VSn2S3Se3 (P3m1), -3% biaxial strain in the (0001) plane | PBE+D3(BJ) | magnetic moment: 0.11 μB/atom
WMoO2S2 (P-6m2) | PBE+D3(BJ) | lowest ω_opt(Γ) (< 0 if imaginary): 24.63 cm^-1
ordered Mg0.5Cd0.25Zn0.25Se (C2/m) | GGA-PBEsol (remark: without LO-TO splitting) | ω_max(Γ): 259 cm^-1
MnFe3 (P4/mmm) | LAK (remark: doubtful: it includes the strain energy of another functional's geometry) | formation energy: 0.29 eV atom⁻¹
Li3Hg (Fm-3m), (110)-plane biaxial strain: -0.8% | GGA-PBEsol | density of states N(E) averaged over approximately E_F ± 0.2 eV: 0.409 states/eV per atom | mean carrier speed at the Fermi energy: 8.019 10⁵ m/s | strain energy E_s: 0.414 meV per atom | ⟨σ_∥⟩ (tension positive): -0.454 GPa
Fe2Co4InSi (R-3m), (0001)-plane biaxial strain: +3% | GGA-PBE | lattice strain Δd/d_0 of the (0001) planes: -2.046 %
Bi4NO4I (C2/m) | SevenNet-0 (machine-learned potential) (remark: without LO-TO splitting) | ω_max(Γ): 476 cm^-1
Heusler TiCo2Mn (Fm-3m) | GGA-PBEsol | density of states N(E) averaged over approximately E_F ± 0.2 eV: 0.494 states/eV per atom | mean carrier speed at the Fermi energy: 2.899 10⁵ m/s | spin polarization near the Fermi level: 60.61 % | maximum local spin moment: 3.080 Bohr magnetons
CoNi2Pt (P2/m) | SevenNet-l3i5 (machine-learned potential) | formation energy: 0.00 eV atom⁻¹
RbAgO (I4/mmm), biaxially strained by -1.5% in the (001) plane, cell otherwise fixed | GGA-PBEsol | average electron effective mass: 0.48 m_e
GaTaN2O (C2/m), on the lattice of AlTaN2O | GGA-PBEsol | computed minimum direct energy gap: 1.167 eV
Mg2SnGeO6 (R3) | GGA-PBE | volume: 10.9 A^3/atom